Calculated properties

[rigid-ion Morse (force field)] monoclinic SrAl2TiO6 in #15: lowest optical phonon at the zone centre (negative if imaginary) = -31.22 cm⁻¹
[SevenNet-0 (machine-learned potential)] hexagonal Zr3O in #182, (11-20)-oriented surface, 11.2 Å thick layer: surface energy = 1.8 J/m2
[SevenNet-l3i5 (machine-learned potential)] Y4CSn2 in I4/mmm: shear modulus (Hill average) = 24.15 GPa, Young's modulus (Hill average) = 64.45 GPa, elastic constant C11 = 118.1 GPa, elastic constant C12 = 28.75 GPa, elastic constant C13 = 38.37 GPa, elastic constant C33 = 139.7 GPa
[WC] hexagonal RbNiBr3 in #194, neutral Ni vacancy (VNi), supercell of 30 atoms (remark: not the ground state): net spin moment of the cell = 8 μB, largest spin moment on one atom = 1.278 μB
[HSE06] monoclinic SnSi2Ge3 in #6, neutral Sn vacancy (VSn) (site 1 of 2), supercell of 24 atoms: theoretical gap between filled and empty levels = 0.000 eV
[HISS] tetragonal V3Mo2Pd in #123, neutral Mo antisite on the vanadium site (Mo_V) (next to 8 Mo and 6 V), supercell of 24 atoms: density of states within about 0.4 eV of the Fermi level = 0.683 states/eV per atom
[MACE-MPA-0 (machine-learned potential)] tetragonal Cs2ThBr5I in #107, neutral interstitial H atom (H_i), 36-atom cell, chemical potentials of the pure elements: formation energy = 2.2 eV
[HSE06] tetragonal Ti5WZn2 in #139, (100)-oriented surface, 6.8 Å thick layer: theoretical band gap = 0.0 eV